First-principles data

MACE-MPA-0 (machine-learned potential) run on WMoN2 (Imm2), -1% uniaxial strain along [010] finished: strain energy Es = 2.650 meV per atom, σ_uniaxial (tensile > 0) = -8.590 GPa
PET-MAD-S 1.6 (machine-learned potential) run on C2N3Nb4Zr (#160) finished: average volume per atom = 11.4 A^3/atom
DFT (PBE) run on BaCuFeO5Y (#99), -0.5% biaxial strain in the (001) plane finished: calculated VBM–CBM gap = 0.00 eV
DFT (PBEsol) run on Pt4YZr (#216) finished: cell parameter a = 7.514 Å, density ρ = 15.04 g cm⁻³, average nearest-neighbor distance ⟨dNN⟩ = 2.808 Å, minimum first-shell distance around Zr = 3.115 Å, largest Zr–ligand distance in the first coordination shell = 3.254 Å